Calculated properties

Formula, Symmetry, System, observed, Functional, Remark, Calculated band gap [eV]
Au-In-Sn compound Au2InSn, P4/mmm, -, -, hybrid DFT (HSE06), -, 0.00
AgAuCdSiSe4, I-4, -, -, LDA (VWN), -, 0.00
Tl2GeSe3, P-1, -1.5% biaxial strain in the (001) plane, "unstrained Tl2GeSe3 (triclinic, P-1): band gap 1.7 eV", hybrid DFT (HSE06), -, 1.68
Y6ScInN8 (yttrium scandium indium nitride), P2/m, -0.8% uniaxial strain parallel to [100], -, SCAN, -, 0.91
Sn3In2Se6 (tin indium selenide), P-31m, -, -, DFT (r2SCAN), -, 0.00
Mg-Ta-Pt-Au compound MgTaPtAu, P4mm, -, -, SCAN+rVV10, -, 0.00
Ta2O5 (tantalum oxide), Pmma, -, Ta2O5 (phase not stated): band gap 3.9 eV, DFT (PBEsol), -, 1.96
Li2NaKRb4Te4, I-42m, in the unit cell of Rb4NaAgLi2Te4, -, WC, -, 2.39
Al3B3N4As2, Amm2, -, -, vdW-DF-cx, -, 0.00
Ca2ZrPdO6, Fm-3m, on the lattice of Ba2ZrPdO6, -, hybrid DFT (HSE06), -, 2.93
WCr2PtC (tungsten chromium platinum carbide), P4/mmm, "+1% biaxial strain in (001), no Poisson relaxation", -, AM05, -, 0.00
CrHfTaC3 (chromium hafnium tantalum carbide), Imm2, -, -, DFT (r2SCAN), -, 0.00
NiAs-type SnIr, -, at a pressure of 12 GPa, -, hybrid DFT (HSE06), -, 0.00
Pd-Cu-Al compound PdCu2Al, P4/mmm, -, -, DFT (PBEsol), -, 0.00
Au-Ag compound AuAg, P4/nmm, -, -, hybrid DFT (HSE06), -, 0.00
Sr-Au-Sn compound SrAu2Sn2, P4/nmm, in the unit cell of SrAu2Zn2, -, HISS+SOC, -, 0.00
Zr2NbWS8, Imm2, -, -, GFN1-xTB (tight binding), -, 0.00
YAgMo2O8, P-3m1, -, -, hybrid DFT (HSE06), -, 5.06
Ta-Rh compound TaRh, Pnma, -, "TaRh (phase not stated): band gap 0 eV (a metal, no gap)", hybrid DFT (HSE06), -, 0.00
Ta-Nb-W compound Ta2NbW5, Cmmm, -, -, rev-vdW-DF2, -, 0.00
PbCaSeS, P4mm, -, -, DFT (PBEsol), -, 0.41
Fe-Pd compound Fe7Pd9, I4/mmm, biaxially strained by -0.5% in the (110) plane, -, DFT (r2SCAN), not the ground state, 0.00
Cu2MgSiSe4, Pmn21, -1% uniaxial strain parallel to [010], -, hybrid DFT (HSE06), -, 2.16
Cd3Be2Se5 (cadmium beryllium selenide), Imm2, -, -, r2SCAN0, -, 3.06